DFT results

| Crystal | Symmetry | System | experiment | Method | Remark | Result |
|---|---|---|---|---|---|---|
| SnSc₄B₂Se | P6̄m2, No. 187 | - | - | DFT-LDA | - | DOS near E_F (about ±0.2 eV) 0.624 states/eV per atom |
| ordered WGe₀.₅Si₁.₅ | P4mm, No. 99 | - | - | DFT (r2SCAN) | - | cell volume per atom 13.8 Å3/atom |
| SnAl₂ZnN₄ | I4̄, No. 82 | same cell size and shape as ZnGa₂SnN₄ | - | DFT (r2SCAN) | - | theoretical bandgap 1.98 eV |
| KRb₂TeH | P4/mmm, No. 123 | - | - | DFT (r2SCAN) | - | lowest zone-centre optic mode frequency (negative when imaginary) 42.51 cm-1; average ε_∞ 3.571; directionally averaged long-wavelength refractive index 1.890; optical anisotropy Δn (n_e − n_o) -0.012 |
| LiSr2NS | P4/mmm | on the lattice of LiCa2NS | - | rMGGAC | doubtful: so small a gap may close between the k-points | 50th-percentile optical transition energy 5.772 eV |
| SnNi₂Ta | Fm3̄m, No. 225 | - | - | DFT (r2SCAN) | - | lowest zone-centre optic mode frequency (negative when imaginary) 129.4 cm-1 |
| CuNa₂CsO₂ | I4/mmm, No. 139 | - | - | DFT (PBEsol) | - | bulk modulus B 40 GPa |
| wurtzite AlN | P63mc | -2.4% biaxial strain in the (11-20) plane | unstrained AlN (hexagonal, P63mc): band gap = 5.9 eV (293 K) | DD-r2SCANH | - | theoretical minimum direct band gap 6.740 eV |
| Ti₂VHfN₄ | Pmm2, No. 25 | - | - | optB86b-vdW | - | theoretical bandgap 0.00 eV |
| As2Te5 | Fdd2 | - | - | r2SCAN0 | - | theoretical bandgap 1.61 eV |
| Sn₂GaMn₆Si₃ | Cmmm, No. 65 | under an applied pressure of 16 GPa | - | hybrid DFT (HSE06) | doubtful: the cell isn't fully relaxed | net magnetic moment μ 1.35 Bohr magnetons per atom |
| AlGa₂B₂P₅ | R3m, No. 160 | - | - | hybrid DFT (HSE06) | - | cell volume per atom 16.8 Å3/atom |